Relaxed structures from a DFT study of the aqueous cleavage of the Si-Si bond of SiH3-SiH3 (a cluster model of silicon) by F⁻; no further explicit waters

They can include metastable forms and fragments. Learned potentials proposed many of the starting structures.

The reactants' complex (1 F, 6 H and 2 Si atoms, charge -1, singlet), relaxed in B3LYP-D4 in a continuum of water:
9
pbc="F F F"
Si -0.488 -0.867 -0.837
Si 1.083 0.286 0.471
F -2.398 2.342 1.475
H -0.329 -0.505 -2.271
H -0.293 -2.334 -0.698
H -1.873 -0.532 -0.415
H 0.943 1.753 0.285
H 2.461 -0.111 0.079
H 0.894 -0.032 1.912

The products' complex (1 F, 6 H and 2 Si atoms, charge -1, singlet), relaxed in B3LYP-D4 in a continuum of water:
9
pbc="F F F"
Si -0.879 1.071 0.071
Si 1.081 -1.893 -0.55
F -1.595 2.567 0.092
H 0.172 1.189 1.098
H -1.99 0.166 0.424
H -0.397 0.953 -1.318
H 1.589 -2.318 0.838
H -0.05 -1.009 0.031
H 2.069 -0.726 -0.686

An intermediate (1 F, 6 H and 2 Si atoms, charge -1, singlet), relaxed in B3LYP-D4 in a continuum of water:
9
pbc="F F F"
Si -0.204 0.899 -0.638
Si 0.248 -1.094 0.777
F -0.531 2.343 -1.662
H -1.655 0.539 -0.706
H 0.742 0.391 -1.681
H 0.292 1.8 0.449
H 1.681 -1.287 1.211
H -0.08 -2.433 0.161
H -0.493 -1.158 2.09
